DFT results

r²SCAN predicts that a neutral Cu vacancy (site 1 of 2) in AuCu3 (I4/mmm) (32-atom cell) has a density of states within about 0.4 eV of the Fermi level of 0.294 states/eV per atom.
r²SCAN predicts that the Ti-Rh-Au compound TiRh2Au6 (Immm, #71) has a density of states within about 0.4 eV of the Fermi level of 0.494 states/eV per atom.
PBEsol gives neutral V_Rh (site 3 of 3) in Rh-Sn compound Rh4Sn5 (Fmmm, #69) (36-atom cell) a density of states within about 0.4 eV of the Fermi level of 0.445 states/eV per atom.
MS-PBEl gives Sn_Sb in half-Heusler PdMgSb (12.5% Sn) a density of states within about 0.4 eV of the Fermi level of 0.369 states/eV per atom.
PBEsol gives Y_La in La3CSb (Pm-3m, #221) (1 in 24) a density of states within about 0.4 eV of the Fermi level of 0.711 states/eV per atom.
r2SCAN+SOC gives Ag_Sn in A15 SnNb3 (1 in 8) a density of states within about 0.4 eV of the Fermi level of 1.091 states/eV per atom.
r²SCAN gives the Sc-Pt-Al compound Sc3Pt2Al (Immm, #71) a density of states within about 0.4 eV of the Fermi level of 0.578 states/eV per atom.
r2SCAN+D3(BJ)-ATM predicts that Pd4Si (palladium silicide) (Fdd2, #43) has a density of states within about 0.4 eV of the Fermi level of 0.421 states/eV per atom.
PBEsol predicts that W_V in VTaSi2As2 (P4mm, #99) (1 in 4) has a density of states within about 0.4 eV of the Fermi level of 0.294 states/eV per atom.
r²SCAN gives Cr_Ti in TiPdGe (titanium palladium germanide) (P31m, #157) (1 in 9) a density of states within about 0.4 eV of the Fermi level of 0.606 states/eV per atom, a spin polarisation near the Fermi level of 5.22 %, a net spin moment of the cell of 1.923 μB and a largest spin moment on one atom of 3.603 μB.
HSE06 predicts that Cu_Au in Ba-Ca-Au compound Ba2CaAu (P4/mmm, #123) (1 in 8) has a density of states within about 0.4 eV of the Fermi level of 0.883 states/eV per atom.
SG4 predicts that neutral Nb_i in Ti2NbSi2C5 (P3m1, #156) (30-atom cell) (remark: doubtful: the cells may differ in a second way, such as a distortion that only some of them made, so their differences needn't come from the stated change) has a density of states within about 0.4 eV of the Fermi level of 0.203 states/eV per atom.
PBEsol predicts that neutral Al_i in Sc-Co-Al compound Sc2CoAl8 (P4/mmm, #123) (33-atom cell) has a density of states within about 0.4 eV of the Fermi level of 0.375 states/eV per atom.
PBEsol predicts that neutral La_In in Mg-La-Zn-In compound MgLaZn2In (I-4m2, #119) (25-atom cell) has a density of states within about 0.4 eV of the Fermi level of 0.538 states/eV per atom.
r²SCAN predicts that P_N in Zr2InN (zirconium indium nitride) (P21/m, #11) (1 in 8) has a density of states within about 0.4 eV of the Fermi level of 0.512 states/eV per atom.
BEEF-vdW gives HfZr3C2S2 (P3m1) a density of states within about 0.4 eV of the Fermi level of 0.237 states/eV per atom.
PBEsol gives neutral V_Sc (site 3 of 3) in Sc5AsTe5 (C2/m, #12) (33-atom cell) a density of states within about 0.4 eV of the Fermi level of 0.302 states/eV per atom.
HSE06 predicts that neutral V_Al in Ti-Cu-Al compound Ti3Cu2Al (P4/mmm, #123) (24-atom cell) has a density of states within about 0.4 eV of the Fermi level of 0.870 states/eV per atom.
r2SCAN+SOC gives Zr_Y (3-fold site) in Y2PTe (R3m, #160) (1 in 14) a density of states within about 0.4 eV of the Fermi level of 0.403 states/eV per atom.
LDA gives neutral V_O (5-fold site) in Ca6InO8 (calcium indium oxide) (Fm-3m, #225) (30-atom cell) a density of states within about 0.4 eV of the Fermi level of 0.001 states/eV per atom.
PBEsol gives Zr_Ca in Ba-Ca-Mg compound Ba2CaMg3 (P4/mmm, #123) (11.1% Zr) a density of states within about 0.4 eV of the Fermi level of 0.946 states/eV per atom.
r²SCAN gives the Sc-Cu-Ag compound Sc2CuAg3 (P4mm, #99) a density of states within about 0.4 eV of the Fermi level of 0.365 states/eV per atom.
r²SCAN predicts that Ba2RuRhGe2 (barium ruthenium rhodium germanide) (P-4m2, #115) has a density of states within about 0.4 eV of the Fermi level of 0.599 states/eV per atom.
optB88-vdW gives neutral V_Pt (site 2 of 4) in ordered PtS0.25Se0.5Te1.25 (P3m1, #156) (36-atom cell) (remark: doubtful: the average over energy may be far from the value at the Fermi level itself, and can even change the other way) a density of states within about 0.4 eV of the Fermi level of 0.361 states/eV per atom.